First-principles data

| formula | symmetry | system | theory | remark | result |
|---|---|---|---|---|---|
| CaGaGe | #194 | Ge$_{Ga}^{0}$, 36-atom supercell, elemental reference states | DFT (PBE) | doubtful: it includes the strain energy of another functional's geometry | defect formation energy 0.51 eV |
| PtCu$_3$(010) slab | #12 | 5.4 Å thick layer | DFT (PBEsol) | - | work function 4.64 eV |
| HfSnS$_4$ | #12 | 2D form, 2-layer slab | PBE+D3(BJ) | - | ionization potential 6.51 eV |
| NbN | - | (10-10) slab, around 10 angstroms thick, outermost niobium swapped out for tantalum | DFT (r2SCAN) | - | density of states within about 0.2 eV of the Fermi level 0.417 states/eV per atom |
| WMoSeSTe$_2$ | - | 2D form | Stillinger-Weber (force field) | - | energy of mixing from WMoS2Te2 and WMoSe2Te2 as such sheets 0.658 meV/atom |
| RuCuAl$_4$(11-20) slab | #166 | 6.1 Å thick layer | DFT (PBEsol) | - | surface energy 1.53 J/m² |
| Ba$_2$SnTiO$_6$ | #225 | In$_{Sn}$, site fraction 1/4 | DFT (r2SCAN) | - | substitution energy 2.04 eV |
| AlTaO$_4$(010) slab | #15 | 15.0 Å thick layer | RPBE | - | ionization potential 6.81 eV |
| L10 CoPt(110) slab | #123 | 3.8 Å thick layer | rVV10 | - | work function 5.38 eV |
| CoNi$_2$Al$_3$ | #164 | - | DFT (PBE) | doubtful: it includes the strain energy of another functional's geometry | energy of formation -0.59 eV per atom |
| MgMn$_4$O$_6$ | #2 | O$_{i}^{0}$, 33-atom supercell | DFT (PBEsol) | - | net spin moment of the cell 4 μB; largest spin moment on one atom 3.566 μB |
| Ca$_6$Pb$_2$NSe | #225 | Cl$_{Se}$, site fraction 1/4 | SevenNet-0 (machine-learned potential) | - | substitution energy -0.96 eV |
| WAl$_5$(10-10) slab | #182 | 12.8 Å thick layer | DFT (r2SCAN) | - | work function 4.15 eV |
| TaVSn2S6TeSe | P3m1 | - | DFT (r2SCAN) | - | density of states within about 0.4 eV of the Fermi level 0.327 states/eV per atom; spin polarisation near the Fermi level 35.46 %; largest spin moment on one atom 1.409 μB |
| MoW$_3$S$_8$ | #160 | 2D form, 2-layer slab | PBE+D3(BJ) | - | mean electron mass 0.75 electron masses |
| PtSSe | #10 | Sb$_{Se}$, dopant: Sb, 25% | DFT (r2SCAN) | - | density of states within about 0.4 eV of the Fermi level 0.206 states/eV per atom |